DFT results

Formula	Case	Theory	Remark	Hirshfeld magnetic moment of Ni [Bohr magnetons]	Total spin moment of the cell [Bohr magnetons]
individual Ni atom on a free-standing 1H-MoTe₂ membrane with a single-atom Mo vacancy	where it lands	r²SCAN+rVV10	the spin state depends on the k-mesh	0.02	0
one Ni atom on free-standing graphene with a divacancy whose 4 rim atoms are alternately substituted by N and O	where it lands	r²SCAN+rVV10	the spin state depends on the k-mesh	0.97	1